Computed values

compound	space group	system	theory	remark	Hf 4f BE shift vs. pristine crystal [eV]	Hf 4f BE shift due to initial-state effects, relative to the perfect lattice [eV]	final-state term of the Hf 4f CLS (referenced to the defect-free bulk) [eV]
monoclinic HfO2	P21/c, No. 14	S_O-V_O pair, charge +2, on the O site with 3 Hf at 2.04 to 2.14 Å, atom: Hf with 5 O at 2.02 to 2.17 Å and 1 S at 2.43 Å, 2.3 Å from the defect	r2SCAN ΔSCF	such values missed their lab check, which had only other elements; the frozen core may make Hf's shifts 10 to 20% too large	0.38	0.52	-0.14